DFT results

## LaPTe (Pnma), (010) surface, 6.0 Å film
r²SCAN+D4 results
surface energy per unit area: 1.0 J m-2

## tetragonal ordered Ba$_{0.5}$Sr$_{0.25}$Ca$_{0.25}$ (#123), La substituting for Sr, sublattice concentration 1/8
PBEsol results
energy of substitution: 0.5 eV

## monoclinic Ag1 Pd1 S4 (#13), (010) surface plane, 7.7 Å slab
r2SCAN results
calculated energy gap: 0.0 eV

## rhombohedral Bi1 Ga1 O3 (#148)
HSE06 results
remark: doubtful: it relaxed to a cell whose proportions differ from the given one's by over 8%
calculated energy gap: 4.6 eV

## NiTi (Pnma), (010) surface, 8.1 Å film
mBEEF results
DOS near E$_{F}$ (about ±0.2 eV): 1.050 states/eV per atom

## triclinic Mg4 O12 Ti3 Zr1 (#2)
LDA results
calculated energy gap: 2.3 eV

## LaMnFeSi2 (I-4m2), neutral Si-on-Mn antisite, 25-atom cell, from the pure elements
HSE06 results
remark: doubtful: it includes the strain energy of another functional's geometry
energy of formation: 0.1 eV

## LiTiAlGa (Pmm2)
r2SCAN results
cell volume per atom: 15 Å3/atom

## monoclinic ordered Cs$_{0.6}$Rb$_{0.4}$I (#12)
LDA results
electron band mass: 0.33 m0

## PbSn3Se4 (Cmmm), neutral O interstitial, 32-atom cell, from the pure elements
PBEsol results
energy of formation: -0.7 eV

## tetragonal Co2 Fe1 Ni4 Pt1 (#99), neutral antisite Pt on the Ni sublattice (next to 4 Co, 4 Ni and 4 Pt), 32-atom supercell
PBEsol results
DOS near E$_{F}$ (about ±0.4 eV): 1.090 states/eV per atom
spin polarization near the Fermi level: -45.10 %
M$_{tot}$ per cell: 34.91 μ_B
largest local magnetic moment (spin contribution): 2.732 μ_B

## Ti3S2SeTe3 (R3)
HSE06+D3(BJ) results
remark: doubtful: it includes the strain energy of another functional's geometry
ΔH$_{f}$: -1.1 eV atom⁻¹

## orthorhombic As2 Cs2 Ge1 (#72), Ba substituting for Cs, 25% Ba-doped
mBEEF results
calculated energy gap between occupied and unoccupied states: 0.000 eV

## tetragonal H2 Pd1 Rb2 (#139), (110) surface plane, 9.0 Å slab
LDA results
valence band maximum below the vacuum level: 3.5 eV

## Zr4As3 (I-43d), neutral Zr interstitial, 28-atom cell, Zr-rich
LDA results
remark: doubtful: it includes the strain energy of another functional's geometry
energy of formation: 3.8 eV

## tetragonal Al1 Ga1 La1 Y1 (#119)
RPA@r²SCAN results
formation energy referenced to the Fm$\bar{3}$m phases of LaYAl$_{2}$ and LaYGa$_{2}$: 25.95 meV/atom

## rhombohedral Cl1 Cu1 O2 Sr2 (#166)
PBEsol+U+D3 results
calculated largest energy gap near the Fermi level: 2.825 eV
calculated energy gap between occupied and unoccupied states: 2.825 eV

## trigonal Co3 Ni2 Rh1 (#156), (11$\bar{2}$0) surface plane, 5.1 Å slab
HSE06 results
calculated energy gap: 0.0 eV

## orthorhombic Fe1 Ru1 Si1 (#63), (100) surface plane, 7.6 Å slab
rVV10+SOC results
magnetic moment per atom: 0.8 Bohr magnetons per atom

## tetragonal Au3 Cu2 Ge1 (#123), (110) surface plane, 6.6 Å slab
PBEsol results
DOS near E$_{F}$ (about ±0.2 eV): 0.438 states/eV per atom

## orthorhombic As1 Co1 Mg1 (#62)
r2SCAN results
DOS near E$_{F}$ (about ±0.4 eV): 0.581 states/eV per atom

## TiMnPdCd (Pmmm)
PBEsol+DMFT results
long-time d-shell moment in the paramagnet (maximum over sites): 1.966 μ_B
largest instantaneous d-electron local moment: 2.707 μ_B
QP mass enhancement: 3.224

## δ3-molybdenum mononitride, Re substituting for Mo (site 1 of 2), sublattice concentration 1/16
rev-vdW-DF2 results
DOS near E$_{F}$ (about ±0.4 eV): 0.374 states/eV per atom

## TiTaAl2C4 (C2/m), (010) surface, 7.7 Å film
r2SCAN results
DOS near E$_{F}$ (about ±0.2 eV): 0.259 states/eV per atom

## monoclinic Cl7 K4 Rb2 Se1 Tl2 (#12), two dopants in close proximity
r²SCAN+D3(BJ)-ATM results
remark: doubtful: it includes the strain energy of another functional's geometry
defect pairing energy (negative when pairing is favourable): -0.619 eV

## rhombohedral LaCuO$_{3}$, Br substituting for Cu, sublattice concentration 1/8
MACE-MPA-0 (machine-learned potential) results
energy of substitution: 2.8 eV

## monoclinic C6 Nb3 V2 W1 (#6), Mo substituting for Nb (site 3 of 3), sublattice concentration 1/6
r²SCAN+SOC results
energy of substitution: 1.5 eV

## monoclinic Fe1 Nb2 Ta1 Zr2 (#12)
PBEsol results
cell volume per atom: 18 Å3/atom

## hexagonal Co6 Ir1 Ni1 (#187), neutral O at an interstitial site, 24-atom supercell
PBEsol results
DOS near E$_{F}$ (about ±0.4 eV): 1.085 states/eV per atom
spin polarization near the Fermi level: -19.75 %
M$_{tot}$ per cell: 30.44 μ_B
largest local magnetic moment (spin contribution): 1.658 μ_B

## monoclinic Mo2 V7 (#12)
HSE06 results
calculated energy gap: 0.0 eV

## tetragonal Al1 Cu1 Rh14 (#123), neutral Rh vacancy (site 1 of 5), 32-atom supercell
HSE12s results
DOS near E$_{F}$ (about ±0.4 eV): 0.839 states/eV per atom

## VIr3In2 (P4/mmm), (110) surface, 8.2 Å film
PBEsol results
surface energy per unit area: 1.9 J m-2